| Crystal | Space group | System | Method | Remark | Result |
|---|---|---|---|---|---|
| B2 PdCu | - | under biaxial strain of +3% in the (110) plane, other dimensions fixed | MEAM (force field) | - | energy relative to the unstrained cell 24.09 meV/atom; mean in-plane stress, positive in tension 9.268 GPa |
| zincblende aluminum arsenide | - | -1% axial strain in the [001] direction | PET-MAD-S 1.6 (machine-learned potential) | - | energy relative to the unstrained cell 0.464 meV/atom; uniaxial stress, positive in tension -0.669 GPa |
| rocksalt sodium chloride | Fm-3m | -1.5% isotropic strain within the (001) plane | DFT (PBEsol) | - | energy relative to the unstrained cell 2.795 meV/atom; mean in-plane stress, positive in tension -1.079 GPa |
| TiMoN2 | Imm2 | -0.8% isotropic strain within the (001) plane | DFT (PBE) | - | energy relative to the unstrained cell 3.216 meV/atom; mean in-plane stress, positive in tension -6.305 GPa |
| Sc2InN3 | I4/mmm | +1.5% isotropic strain within the (001) plane | PET-OMat-S (machine-learned potential) | - | energy relative to the unstrained cell 5.268 meV/atom; mean in-plane stress, positive in tension 4.494 GPa |
| InAlP2 | P-4m2 | -0.8% axial strain in the [110] direction | DFT (PBE) | - | energy relative to the unstrained cell 0.356 meV/atom; uniaxial stress, positive in tension -0.550 GPa |
| rhombohedral antimony | R-3m | +0.5% axial strain in the [1-100] direction | MACE-MPA-0 (machine-learned potential) | doubtful: it relaxed to a cell whose proportions differ from the given one's by over 8% | energy relative to the unstrained cell 0.117 meV/atom; uniaxial stress, positive in tension 0.225 GPa |
| wurtzite gallium nitride | P6_3mc | -1.5% isotropic strain within the (0001) plane | Stillinger-Weber (force field) | - | energy relative to the unstrained cell 6.703 meV/atom; mean in-plane stress, positive in tension -6.323 GPa |
| wurtzite AlN | P63mc | +2.4% biaxial strain in the (0001) plane | DFT (PBEsol) | - | energy relative to the unstrained cell 15.30 meV/atom; mean in-plane stress, positive in tension 9.721 GPa |
| rhombohedral KNbO3 | R3m | +1% uniaxial strain along [0001] | DFT (PBEsol) | - | energy relative to the unstrained cell 0.711 meV/atom; uniaxial stress, positive in tension 2.027 GPa |
| cubic niobium carbide | - | -1.6% isotropic strain within the (001) plane | MEAM (force field) | - | energy relative to the unstrained cell 11.76 meV/atom; mean in-plane stress, positive in tension -10.27 GPa |
| rutile germanium dioxide | - | +4.5% isotropic strain within the (100) plane | DFT-LDA | - | energy relative to the unstrained cell 41.20 meV/atom; mean in-plane stress, positive in tension 15.47 GPa |
| antifluorite potassium telluride | - | +2% isotropic strain within the (001) plane | PET-MAD-S 1.6 (machine-learned potential) | - | energy relative to the unstrained cell 2.897 meV/atom; mean in-plane stress, positive in tension 0.518 GPa |
| Ti2CGe MAX phase | P6_3/mmc | +1.5% axial strain in the [0001] direction | r2SCAN meta-GGA | - | energy relative to the unstrained cell 2.393 meV/atom; uniaxial stress, positive in tension 3.838 GPa |
| MgCdS2 | P-4m2 | +3% biaxial strain in the (001) plane | PET-OMAD-S (machine-learned potential) | - | energy relative to the unstrained cell 5.630 meV/atom; mean in-plane stress, positive in tension 1.276 GPa |
| calcium cyanamide (CaCN2) | R-3m | +1.5% isotropic strain within the (0001) plane | PET-MAD-S 1.6 (machine-learned potential) | - | energy relative to the unstrained cell 1.875 meV/atom; mean in-plane stress, positive in tension 1.308 GPa |
| SiGe | P-6m2 | +2.4% biaxial strain in the (0001) plane | DFT (PBE) | - | energy relative to the unstrained cell 14.18 meV/atom; mean in-plane stress, positive in tension 4.080 GPa |
| InBN2 | P-4m2 | +1% biaxial strain in the (110) plane, other dimensions held | DFT (PBEsol) | - | energy relative to the unstrained cell 2.882 meV/atom; mean in-plane stress, positive in tension 5.038 GPa |
| GaBP2 | R3m | +3% isotropic strain within the (0001) plane | PET-MAD-S 1.6+D3(BJ) (machine-learned potential) | - | energy relative to the unstrained cell 20.12 meV/atom; mean in-plane stress, positive in tension 6.614 GPa |
| B11 TiAg | P4/nmm | +3% biaxial strain in the (001) plane | MACE-MPA-0 (machine-learned potential) | - | energy relative to the unstrained cell 7.512 meV/atom; mean in-plane stress, positive in tension 1.993 GPa |
| alpha-Sn | Fd-3m | +3% biaxial strain in the (001) plane | MACE-MPA-0 (machine-learned potential) | - | energy relative to the unstrained cell 7.593 meV/atom; mean in-plane stress, positive in tension 1.085 GPa |
| beta-cobalt aluminide | - | -1% axial strain in the [001] direction | SevenNet-l3i5 (machine-learned potential) | - | energy relative to the unstrained cell 0.565 meV/atom; uniaxial stress, positive in tension -1.567 GPa |
| MgZnO2 | R-3m | +1.5% biaxial strain in the (11-20) plane, other dimensions held | PET-OMAD-S (machine-learned potential) | - | energy relative to the unstrained cell 5.080 meV/atom; mean in-plane stress, positive in tension 5.415 GPa |
| zincblende indium phosphide | F-43m | -0.75% axial strain in the [001] direction | Vashishta (force field) | - | energy relative to the unstrained cell 0.269 meV/atom; uniaxial stress, positive in tension -0.451 GPa |